{"formula": "Sb3Se4", "sg": "No. 12", "xc": "r2SCAN+rVV10", "calculated VBM–CBM gap [eV]": 0.00}
{"formula": "MnInSnCl5", "sg": "C2/c", "xc": "DFT-HSE06", "calculated VBM–CBM gap [eV]": 3.78}
{"formula": "CoVI6", "sg": "C2/m", "xc": "DFT-HSE06", "calculated VBM–CBM gap [eV]": 0.00}
{"formula": "C5H7N3O4", "sg": "P-1", "xc": "r2SCAN+rVV10", "calculated VBM–CBM gap [eV]": 3.33}
{"formula": "VCr3Mg2S8", "sg": "No. 166", "xc": "DFT-HSE06", "calculated VBM–CBM gap [eV]": 2.04}
{"formula": "Zn2Ca2LiP3", "sg": "No. 194", "xc": "DFT-r2SCAN", "calculated VBM–CBM gap [eV]": 1.14}
{"formula": "Zn4CdSe4S", "sg": "No. 44", "xc": "DFT-HSE06", "calculated VBM–CBM gap [eV]": 2.30}
{"formula": "KGeVTe3", "sg": "No. 11", "xc": "DFT-HSE06", "calculated VBM–CBM gap [eV]": 0.38}